According to r2SCAN+rVV10, I-42d ZnGeAs2(100) on Pm-3m SrTiO3(100), fit 2 has an ideal work of separation of 1.12 J/m², a shortest interfacial contact distance of 1.80 Å and an interfacial dipole energy of 0.0703 eV.
At the r2SCAN+rVV10 level, Bi$_{2}$O$_{2}$Se(103) [I4/mmm] on top of GaAs(110) [F-43m] shows an ideal work of separation of 0.652 J/m², a shortest interfacial contact distance of 1.89 Å and an interfacial dipole energy of -0.605 eV.
According to r2SCAN+rVV10, Al(100) [Fm-3m] on top of LaLuO$_{3}$(100) [Pnma] (remark: this method failed a lab check: work of separation) has an ideal work of separation of 1.46 J/m².
According to r2SCAN+rVV10 with HSE06 band edges, a film of Cs(110) [Im-3m] on Ga$_{2}$AsP(112) [P-4m2] [zincblende (110)] (remark: this method failed a lab check: a barrier's change between two metals on one substrate) has a barrier height Φ$_{Bn}$ of 0.753 eV and a barrier height Φ$_{Bp}$ of 1.01 eV.
At the HSE06 with spin–orbit coupling level, the ZnCdTe (Zn fraction 0.625)/Zn$_{0.75}$Cd$_{0.25}$S$_{0.1875}$Se$_{0.125}$Te$_{0.6875}$ heterojunction, coherently strained to (001)-oriented Zn$_{0.75}$Cd$_{0.25}$Te shows a conduction band step from Zn$_{0.625}$Cd$_{0.375}$Te to Zn$_{0.75}$Cd$_{0.25}$S$_{0.1875}$Se$_{0.125}$Te$_{0.6875}$ of -0.324 eV, a valence band step from Zn$_{0.75}$Cd$_{0.25}$S$_{0.1875}$Se$_{0.125}$Te$_{0.6875}$ to Zn$_{0.625}$Cd$_{0.375}$Te of 0.156 eV, a computed band gap of Zn$_{0.625}$Cd$_{0.375}$Te of 1.62 eV and a computed band gap of Zn$_{0.75}$Cd$_{0.25}$S$_{0.1875}$Se$_{0.125}$Te$_{0.6875}$ of 1.45 eV.
At the r2SCAN+rVV10 level, Si$_{3}$Ge(210) [P-4m2] [diamond structure (310)] on top of Pb$_{2}$ZrTiO$_{6}$(100) [I4mm] [perovskite (110)] shows a shortest interfacial contact distance of 1.68 Å and an interfacial dipole energy of 2.87 eV.
At the r2SCAN+rVV10 with HSE06 band edges level, Mg$_{3}$P$_{2}$(100) [Ia-3]/BaO$_{2}$(001) [I4/mmm] shows a valence band step from BaO$_{2}$ to Mg$_{3}$P$_{2}$ of 1.63 eV and a conduction band step from BaO$_{2}$ to Mg$_{3}$P$_{2}$ of 0.00229 eV.
According to r2SCAN+rVV10 with HSE06 band edges, Na$_{2}$O(111) [Fm-3m]/CeO$_{2}$(111) [Fm-3m] has a valence band step from CeO$_{2}$ to Na$_{2}$O of 0.741 eV and a conduction band step from CeO$_{2}$ to Na$_{2}$O of 0.855 eV.
At the r2SCAN with HSE06 band edges level, a PdIn contact on GaAs(100) (remark: this method failed a lab check: a barrier's change between two contacts on one III–V crystal; this method failed a lab check: a barrier's change between two nitrides or other such compounds on Si or Ge) shows a barrier height Φ$_{Bn}$ of 0.704 eV and a barrier height Φ$_{Bp}$ of 0.521 eV.
At the r2SCAN+rVV10 with HSE06 band edges level, SmSI(0001) [R-3m]/CuInS$_{2}$(110) [I-42d] (remark: 4f levels left out) shows a valence band step from CuInS$_{2}$ to SmSI of -1.29 eV and a conduction band step from CuInS$_{2}$ to SmSI of 0.701 eV.
According to r2SCAN+rVV10, Pt$_{3}$Si(10-1) [C2/m] on top of La$_{2}$Hf$_{2}$O$_{7}$(110) [Fd-3m] has a shortest interfacial contact distance of 1.66 Å and an interfacial dipole energy of 2.26 eV.
At the r2SCAN+rVV10 level, a vertical PtSSe/WSe$_{2}$ heterostructure of monolayers shows a binding energy between the layers of 16.1 meV/Å², a van der Waals gap of 3.56 Å and an interface dipole potential step of 0.0674 eV.